DFT results

PBEsol gives AuScBaTe3 (P2_1/m, #11) a volume of 30 Å3/atom.